Calculated properties

When AgPtAsO6 in P-31c is calculated with r2SCAN meta-GGA, the shear modulus μ is 35.8 GPa, the Young's modulus of elasticity is 97.8 GPa, the Poisson's ratio (μ) is 0.37, the ρ is 7.75 g/cm³, the bulk modulus of elasticity is 105 GPa and the AU is 7.4.
When Sc3AsS in Pnma is calculated with r2SCAN meta-GGA, the shear modulus μ is 57.3 GPa, the Young's modulus of elasticity is 141 GPa, the Poisson's ratio (μ) is 0.23, the ρ is 4.19 g/cm³, the bulk modulus of elasticity is 87.8 GPa and the AU is 0.33.
When N2PSZr4 in P-6m2 is calculated with r2SCAN meta-GGA, the shear modulus μ is 108 GPa, the Young's modulus of elasticity is 272 GPa, the Poisson's ratio (μ) is 0.25, the ρ is 6.28 g/cm³, the bulk modulus of elasticity is 184 GPa and the AU is 0.26.
We ran r2SCAN meta-GGA on N6NbSc3Ti2 in C2/m and found that its shear modulus μ is 184 GPa, its Young's modulus of elasticity is 446 GPa, its Poisson's ratio (μ) is 0.21, its ρ is 5.37 g/cm³, its bulk modulus of elasticity is 259 GPa and its AU is 0.05.
We ran r2SCAN meta-GGA on CGaScTi2 in P4/mmm and found that its shear modulus μ is 106 GPa, its Young's modulus of elasticity is 255 GPa, its Poisson's ratio (μ) is 0.20, its ρ is 4.82 g/cm³, its bulk modulus of elasticity is 141 GPa and its AU is 0.20.
When MgRh4Sc2Zn in R-3m is calculated with r2SCAN meta-GGA, the shear modulus μ is 66.8 GPa, the Young's modulus of elasticity is 175 GPa, the Poisson's ratio (μ) is 0.31, the ρ is 8.09 g/cm³, the bulk modulus of elasticity is 153 GPa and the AU is 0.04.
We ran r2SCAN meta-GGA on ruthenium metal in P63/mmc and found that its shear modulus μ is 201 GPa, its Young's modulus of elasticity is 502 GPa, its Poisson's ratio (μ) is 0.25, its ρ is 12.4 g/cm³, its bulk modulus of elasticity is 336 GPa and its AU is 0.06. As measured, Ru (hcp, P63/mmc) has a shear modulus of 173 GPa (298 K, annealed), a Young's modulus of 414 GPa (293 K, static) and a Poisson's ratio of 0.25 (298 K, annealed). As measured, Ru (hexagonal, P63/mmc) has a density of 12.45 g/cm³ and a bulk modulus of 321 GPa.
When GaOSc4Si in Cmcm is calculated with r2SCAN meta-GGA, the shear modulus μ is 58.7 GPa, the Young's modulus of elasticity is 147 GPa, the Poisson's ratio (μ) is 0.25, the ρ is 3.84 g/cm³, the bulk modulus of elasticity is 98.7 GPa and the AU is 0.37.